First-principles data

Hf3TaNb3C7 in Cm, neutral C vacancy (site 5 of 7), 42-atom cell by HSE06 → N(E) within ~0.4 eV of EF 0.217 states/eV per atom
Ag₅Sc₄Mg in P4/mmm, (110) surface plane, slab thickness = 9.4 Å by HSEsol → N(E) within ~0.2 eV of EF 0.665 states/eV per atom
SnAgScS₄ in Imma by PBEsol → compression modulus 74 GPa
Hg₃Te₂Cl₂ in I2₁3, As_Te, 1/8 substitution by LDA → computed maximum gap around the Fermi energy 1.024 eV, computed energy gap between occupied and unoccupied states 0.226 eV [experimental value: undoped Hg3Te2Cl2 (I213): band gap = 3.0 eV]